Computed values

α-AlF$_{3}$ (11-20), reaction Al(C2H5)2* + F* + C2H6(g) → Al(C2H5)3* + HF(g) at a top Al atom (originally bonded to 5 F), in-plane supercell area: 1.39 nm2 by r2SCAN+rVV10 (remark: not checked against measurements; a state may be metastable) -> reaction energy of the ligand's uptake 2.71 eV
metal–ferroelectric–metal stack (P4mm PbZr$_{0.5}$Ti$_{0.5}$O$_{3}$ (001) film, RhAl (001) electrodes with Rh termination, short-circuited), 16 cation planes thick, ending in (Zr,Ti)O2 below and PbO above, ordered alloy, CsCl-type RhAl strained to fit the film, abrupt single-domain model, polarized toward the top interface by LDA on r2SCAN+rVV10 geometries (remark: the same calculation in HSE06 missed its lab check; the electrode is strained by up to 5.2%) -> φ$_{Bn}$ at the interface where P points from the electrode into the film 1.23 eV, conduction-band offset from the electrode Fermi level (P toward the interface) 0.79 eV, hole barrier height for polarization directed away from the interface 1.11 eV, hole injection barrier at the electrode to which the polarization points 1.55 eV
amorphous oxide of In and Zn in the atomic ratio 1:3, metal atom (of those within 4 Å) whose 1s level changes most at an O vacancy (charge +2) by r2SCAN ΔSCF (remark: not checked against measurements; a learned potential made the glass; some sites include a lasting rearrangement of the glass) -> Zn 2p ΔBE spread (1σ over the 31 selected sites that are Zn) 0.26 eV
non-crystalline Zn$_{2}$SiO$_{4}$, reaction Zn-O + CH3OH → Zn-OCH3 + H-O of one molecule with one Zn-O bond, attack at Zn in 4-fold O coordination, breaking a typical 2.11 Å bond to O, which has 1 Si and 3 Zn nearest neighbors and bond angles of 83°, 85° and 125° with that bond by r2SCAN+rVV10 (remark: a learned potential made the glass) -> computed Γ-point band gap of the cell before the molecule is introduced 2.75 eV, computed HOMO–LUMO gap of the reactant-complex cell at Γ 2.95 eV, computed product-state energy gap of the cell at the Gamma point 2.79 eV
monoclinic HfO2 (space group P21/c), C on O's site next to In on Hf's site, charge 0, spin 1/2, on the O site with 3 Hf at a mean 2.08 Å, about C1 symmetry, nucleus: O with 4 Hf at 2.12 to 2.26 Å, 2.64 Å from the atom with the most spin by r2SCAN on HSE06 geometries -> nuclear quadrupole coupling constant of ¹⁷O -0.81 MHz, ∫(ρ↑ − ρ↓) dV over the atom's Voronoi cell 0.023 electrons
surface reaction RuCl₄* → RuCl₃* + Cl* on the (110) face of CsCl-type RuSi with mixed Ru–Si termination and 16.5 preadsorbed Ru per nm², 0.97 nm² surface supercell by harmonic transition-state theory on r2SCAN+rVV10//rev-vdW-DF2 (remark: the same calculation in rev-vdW-DF2 missed its lab check on clean surfaces' barriers; the program warned about an electronic state; an adsorbed state may be short-lived; it may split as it lands; may be too fast, as any rise to the separated fragments isn't counted; may be bound too weakly, as this method favours another spin) -> log10(k$_{f}$/s⁻¹) at 200 °C 12.0, log10(k$_{f}$/s⁻¹) at 300 °C 12.2, log10(k$_{f}$/s⁻¹) at 400 °C 12.3
V_O defect in amorphous Ga-Sn-Zn oxide, Ga/Sn/Zn = 1/2/4, n = 12 electron-trap sites, E$_{F}$ = E$_{CBM}$ by DFT-r2SCAN (remark: a learned potential made the glass; not checked against measurements) -> proportion of sites with a stable charge of 0 50 %, proportion of sites with a stable charge of +2 50 %
TiN (space group Fm-3m), Rh migration by the vacancy mechanism, on N's site, paired with a vacancy of N by optB86b-vdW on r2SCAN geometries (remark: the same calculation in r2SCAN missed its lab check) -> E$_{a}$ for diffusion at constant c$_{v}$ 3.32 eV
non-crystalline HfOF$_{2}$, reaction HfI2* + F* + SiI4(g) → HfI3* + SiFI3(g) at a top Hf atom (originally bonded to 6 F), in-plane supercell area: 1.39 nm2 by r2SCAN+rVV10 (remark: not checked against measurements; a state may be metastable; one site of one small amorphous model) -> reaction energy of the ligand's uptake 0.02 eV
fluorinated MgO(111) (13.1 bridging F nm⁻²) with 6.6 HF nm⁻² adsorbed, reaction HF(g) → HF(surface, split or whole), in-plane supercell area: 0.92 nm2 by RPBE//r2SCAN+rVV10 (remark: not checked against measurements; a rebuilt layer, which a real surface needn't reach) -> average ΔE of reaction over the coverage range from zero to the present coverage -1.04 eV, mean differential reaction energy over the coverage step from 4.4 per nm² to this coverage -1.14 eV
amorphous Ga-Zn oxide (Ga:Zn = 1:5), O atom (bonded to 4 Zn; 2.83 Å from the defect) at an O vacancy (charge +2; the missing O was bonded to 4 Zn; nearest metals Zn at 2.1 Å, Zn at 2.4 Å, Zn at 2.5 Å, Zn at 2.5 Å and Zn at 3.0 Å) by DFT-r2SCAN (remark: such values missed their lab check; a learned potential made the glass) -> ¹⁷O C_Q 1.71 MHz, EFG asymmetry parameter η 0.49
free-standing ZrO$_{2}$ slab (parent phase: polar orthorhombic Pca21, orientation: (001), cation layers: 6), [001] polar axis, NH groups replacing oxygen one for one, 1 per 27 Å² on each face, face polarity from the unrelaxed cut by r2SCAN on r2SCAN+rVV10 geometries (remark: not checked against measurements; the film left that phase as it relaxed, and what it became depends on the search; rough, as the bare film leaves this phase) -> reaction energy relative to the bare film per O replaced by NH, with NH$_{3}$ consumed and H$_{2}$O released (negative if favorable) 1.174 eV
bilayer of H-MoSeTe (Se-Mo-Te from the bottom) sliding from AbA BcB to AbA CaC stacking, stacking listed bottom to top, anions in uppercase by DFT (LDA) (remark: not checked against measurements) -> peak interlayer shear stress (out of AbA BcB stacking) 759 MPa
β-phase Si$_{3}$N$_{4}$ (0001) surface with areal densities of 6.0 OH/nm² and 6.0 NH/nm², gain peak (mostly the N-H stretch of hydrogen-bonded NH bonded to two Si) in the infrared difference spectrum (after less before, reacting groups only, field normal to the surface, 20 cm-1 line width) of the step O-H* + HfCl4 → O-HfCl3* + HCl, slab model with a cell area of 1.5 nm² by r2SCAN+rVV10 (remark: such values missed their lab check in r2SCAN+rVV10; the product may have lower forms) -> vibrational frequency in the harmonic approximation 3492 cm⁻¹
rutile (TiO$_{2}$), Tc$_\text{Ti}$ center, charge -2, spin 3/2, about Cs symmetry, nucleus: Ti with 6 O at 1.87 to 2.02 Å, 3.56 Å from the atom with the most spin by DFT-HSE06 (remark: not checked against measurements; this charge is never the stable one) -> C$_{Q}$(⁴⁷Ti) 23.8 MHz, EFG asymmetry parameter η 0.23
tetragonal P42/nmc ZrO$_{2}$ with La and V substituting 3.12% and 3.12% of the cations, respectively, cell and ions relaxed to zero stress, single Zr$_{30}$LaVO$_{64}$ SQS cell by DFT-PBEsol (remark: the same calculation in r2SCAN+rVV10 missed its lab check) -> energy above the polar orthorhombic phase (Pca2_1) -7.6 meV per formula unit
4H-SiC, vanadium on the Si site neighboring Cl on the C site, 4H polytype, charge +1, spin 3/2, on the quasi-cubic site of C and the quasi-cubic site of Si, about Cs symmetry, nucleus: Si with 3 C at 1.83 to 1.84 Å, 1 Cl at 2.55 Å and 2 Si at 2.61 to 2.63 Å, 4.05 Å from the atom with the most spin by DFT-HSE06 -> ∫(ρ↑ − ρ↓) dV over the atom's Voronoi cell 0.356 electrons, local s-channel spin population (PAW-sphere projection) 0.016 electrons, p contribution to the site's PAW-sphere spin magnetisation 0.154 electrons, atomic d spin population ρ$_{d}$ (PAW sphere) 0.011 electrons
N$_{2}$O* → NO* + N* on acac-precovered Mo(110) (2.3 acac/nm²), 1.75 nm² cell, acac: acetylacetonate by RPBE//rev-vdW-DF2 (remark: the layer has a lower arrangement that the search missed; the barrier may be too high, as the path starts above the reactants' lowest state; the layer rearranges into a higher form than its reference, and a lower one may exist; the clean surface's cell may differ in width; the clean surface's value is doubtful) -> ΔE$_{TS}$ relative to the clean surface (gas-phase reference for both) 0.57 eV
gas-phase dissociative electron attachment e⁻ + InMe(NEt2) → In(NEt2)⁻ + CH3 by CCSD(T)//ωB97X-D3(BJ) (remark: not checked against measurements) -> thermodynamic threshold energy at 0 K 0.62 eV
amorphous InGaZnO$_{4}$ quenched at 3 K/ps, O atom (neighbours Ga at 1.89 Å (which has 5 O), In at 2.14 Å (6 O), In at 2.24 Å (4 O), In at 2.28 Å (6 O); 2.93 Å from the defect) at an O vacancy holding one H (charge 0; as H on metal; the missing O was bonded to 2 In and 1 Zn; nearest metals In at 1.9 Å, In at 2.1 Å, Zn at 2.1 Å, Ga at 3.3 Å and Zn at 3.4 Å) by DFT-r2SCAN (remark: not checked against measurements; a learned potential made the glass; it may ionize in a larger cell; this form is never the stable one in HSE06) -> ¹⁷O isotropic hyperfine coupling constant -60.2 MHz, principal ¹⁷O hyperfine coupling constant of smallest magnitude -54.2 MHz, principal ¹⁷O HFCC (middle in magnitude) -54.3 MHz, ¹⁷O HFC tensor principal value of greatest magnitude -72.2 MHz
pristine Ni(111), ordered monolayer of the thiol C11H24OS (R-SH → RS* + ½ H2, R = 11-hydroxyundecyl), molecules packed at 5.5 per nm², 2 to a cell by rev-vdW-DF2 (remark: not checked against measurements) -> per-molecule reaction energy ΔE$_{r}$ (from the uncoated surface and gaseous reactant, ΔE$_{r}$ < 0 favorable) -2.61 eV, ΔE$_{rxn}$ per unit area (vs uncoated surface + gas, negative if exothermic) -14.3 eV/nm², work function of the surface without the monolayer 5.37 eV
TaN (space group No. 187), Ir$_\text{N}$ center, rich limits from the elemental reference phases or the onset of spontaneous vacancy formation, neglecting secondary compound phases by DFT-r2SCAN (remark: not checked against measurements) -> heat of solution of bulk iridium at the Ta-rich limit 7.80 eV, heat of solution of bulk iridium at the N-rich limit 10.45 eV
SiO$_{2}$ on InGaZnO$_{4}$ (both amorphous, model 2), added F atom (bonded to 1 Sn at 2.10 Å, 1 Ga at 2.12 Å and 1 Zn at 2.18 Å; 5.9 Å into the amorphous InGaZnO4 from the interface) at Sn on Ga's site with added F (charge 0; 5.0 Å into the amorphous InGaZnO4 from the interface) in a stack by r2SCAN ΔSCF on HSE06 geometries (remark: atoms' shifts narrowly missed their lab check; one small model of the interface) -> XPS binding energy of F 1s from the valence-band edge of amorphous InGaZnO$_{4}$, with single-line calibration to experiment 683.03 eV
rutile TiO2 with 1 Sc for Ti and 1 P for Ti in 16 formula units, lowest arrangement found, stress-free, space group Fmm2, the ideal rutile cell's axes a ≤ b, single domain at 0 K and fixed strain by r2SCAN+rVV10 with PBEsol's Born charges and ε∞ (remark: this method missed its lab check; a very soft mode makes the permittivity uncertain along one axis; functionals disagree on whether it's polar; the cell is polar, so this may be a frozen ferroelectric's response; undoped rutile TiO2 comes out much too soft) -> mean static dielectric constant ε$_{0}$ 357, zero-frequency relative permittivity along a 228, static κ along the b axis 228, zero-frequency relative permittivity for E ∥ c 610